Calculated properties

formula  space group  case  theory  remark  result
YNi4P2  P4_2/mnm  (211) face  r2SCAN  on (211), N next to Y, H to Ni and Y  energy barrier for NH3 dissociation from the molecularly adsorbed state (r²SCAN) 0.89 eV; ETS(NH3 dissociation, r²SCAN) -0.304 eV
Hf3V2Ge3  P6_3/mcm  (0001) face  r2SCAN  on (0001), N next to Hf and V, H to Hf  energy barrier for NH3 dissociation from the molecularly adsorbed state (r²SCAN) 0.57 eV; ETS(NH3 dissociation, r²SCAN) -0.462 eV; r2SCAN dissociative adsorption energy of NH3 (adjacent fragments) -3.11 eV